First-principles data

DFT (PBEsol) predicts that InNSr (space group #129) has a minimum optical phonon frequency ω$_{min}$ at the Γ point (imaginary modes negative) of 86.73 cm⁻¹.
r2SCAN meta-GGA gives Hf$_3$N$_7$Ti$_4$ (space group #166) a unit-cell parameter a of 3.100 Å and a c of 52.67 Å.
HSE06 hybrid DFT gives Ga$_2$Pt$_3$Sr (space group #191) an average DOS within approximately ±0.4 eV of the Fermi level of 0.225 states/eV per atom.
SOGGA predicts that a neutral Fe-on-Ir antisite in FeIr4Co3 (space group I4/mmm) (32-atom cell) (remark: doubtful) has a net spin magnetisation per cell of 23.66 μ_B.
r2SCAN meta-GGA predicts that CrTa$_4$W (space group #123) has an average DOS within approximately ±0.2 eV of the Fermi level of 1.018 states/eV per atom.
r2SCAN meta-GGA gives Sr substituting for Cs (5-fold site) in Cs3MnO3 (space group P1) (1 in 12) a substitution energy of -0.70 eV.
r2SCAN meta-GGA gives Sr8Pd12Cu4SnSb15 (space group Imm2) a unit-cell parameter a of 9.264 Å, a lattice parameter b of 9.320 Å and a c of 21.57 Å.
HSE06 hybrid DFT gives the (100) Pt$_3$W surface (space group #59) (4.5 Å film) (remark: doubtful: it includes the strain energy of another functional's geometry) a specific surface energy of 1.98 J/m2.